First-principles data

formula & symmetry & method & remark & E$_{form}$ [eV per atom] \\
\hline
B2 VRu & Pm$\bar{3}$m & PBEsol & - & -0.21 \\
indium aluminum selenide InAlSe$_3$ & R32 & r2SCAN & doubtful: it includes the strain energy of another functional's geometry & -0.76 \\
LiPOS & P3m1 & PBEsol & - & -0.77 \\
Hg$_6$S$_5$Se & P$\bar{3}$m1 & PBEsol & - & -0.06 \\